First-principles data

Crystal; System; Functional; ⁶⁹Ga quadrupolar coupling constant C_Q [MHz]; net unpaired spin inside the atomic Voronoi polyhedron [electrons]
hexagonal GaN; Mn_Ga-P_N complex, charge +2, spin 1, about C3v symmetry, nucleus: Ga with 4 N at 1.91 to 2.02 Å, 2.96 Å from the atom with the most spin, mean of 3 alike; PBEsol on HSE06 geometries; 27.5; 0.011